Simulation summary

At the r2SCAN meta-GGA level, Pt3Cu4Au2 (C2/m) shows a density of states at the Fermi energy of 0.35 per eV per atom. According to r2SCAN meta-GGA, Mg3Ag4In2 (P-3m1) has a density of states at the Fermi energy of 0.20 per eV per atom. According to r2SCAN meta-GGA, La5Fe2Bi (Fmmm) has a density of states at the Fermi energy of 0.61 per eV per atom. At the r2SCAN meta-GGA level, Pt8Al2Ge (C2/m) shows a density of states at the Fermi energy of 0.38 per eV per atom. At the r2SCAN meta-GGA level, CrMn5Co2 (I4/mmm) shows a density of states at the Fermi energy of 0.38 per eV per atom. At the r2SCAN meta-GGA level, CoIrPt14 (Amm2) shows a density of states at the Fermi energy of 1.39 per eV per atom. At the r2SCAN meta-GGA level, Y2Ni4PdAs3 (P-4m2) shows a density of states at the Fermi energy of 0.54 per eV per atom. According to r2SCAN meta-GGA, Cu2Au7Al2 (C2/m) has a density of states at the Fermi energy of 0.30 per eV per atom. At the r²SCAN+rVV10 level, Sr2CaYTe4 (P2/m) shows a density of states at the Fermi energy of 0.29 per eV per atom. At the r2SCAN meta-GGA level, Nb2Ir2Au (P4/mbm) shows a density of states at the Fermi energy of 0.63 per eV per atom. At the r2SCAN meta-GGA level, HfMnSi (P4/nmm) shows a density of states at the Fermi energy of 0.52 per eV per atom. At the r2SCAN meta-GGA level, Y2CoIrB2N2 (P-4m2) shows a density of states at the Fermi energy of 0.19 per eV per atom. According to r2SCAN meta-GGA, YScPdPt (Amm2) has a density of states at the Fermi energy of 0.63 per eV per atom. According to r2SCAN meta-GGA, ScFeRu2C (P4/mmm) has a density of states at the Fermi energy of 0.39 per eV per atom. According to r2SCAN meta-GGA, PtZn2 (Immm) has a density of states at the Fermi energy of 0.26 per eV per atom. According to r2SCAN meta-GGA, HfTa5Mo6 (Immm) has a density of states at the Fermi energy of 0.84 per eV per atom. According to r2SCAN meta-GGA, La6Zr8F47 (C2) has a density of states at the Fermi energy of 0.18 per eV per atom. According to r²SCAN+rVV10, MnTiTe4 (P2/m) has a density of states at the Fermi energy of 0.43 per eV per atom. According to r2SCAN meta-GGA, Ta6Nb5 (C2/m) has a density of states at the Fermi energy of 1.27 per eV per atom. At the r2SCAN meta-GGA level, Mn2WAl (P4/mmm) shows a density of states at the Fermi energy of 0.46 per eV per atom. According to r2SCAN meta-GGA, La2Zn2Si3 (Cmcm) has a density of states at the Fermi energy of 0.35 per eV per atom. According to r2SCAN meta-GGA, SrIrPdSi2 (I-4m2) has a density of states at the Fermi energy of 0.57 per eV per atom. At the r2SCAN meta-GGA level, ScRhIn (Cmcm) shows a density of states at the Fermi energy of 0.54 per eV per atom. According to r²SCAN+rVV10, La3YSe4 (Cmmm) has a density of states at the Fermi energy of 0.57 per eV per atom.